Within transition-state theory on RPBE with r2SCAN+rVV10's prefactor, a single Nb adatom at an A step (with a square microfacet) of Ag(111) (remark: the same calculation in r2SCAN+rVV10 missed its lab check on barriers; the adatom is metastable, as it's lower once it enters or rearranges the surface; only a scale, as the barrier is under 3 kT) is found to have a hop frequency per pathway on the terrace at 25 °C of 2e+11 s⁻¹, a hop frequency per pathway on the terrace at 100 °C of 2.8e+11 s⁻¹, a hop frequency per pathway on the terrace at 250 °C of 4e+11 s⁻¹ and a hop frequency per pathway on the terrace at 400 °C of 4.9e+11 s⁻¹. Within transition-state theory on PBEsol, the isolated Ni adatom on Pd(111) at an A step (square microfacet) (remark: the same calculation in r2SCAN+rVV10 missed its lab check on barriers; only a scale, as the barrier is under 3 kT) is found to have a hop frequency per pathway on the terrace at 400 °C of 2.5e+11 s⁻¹.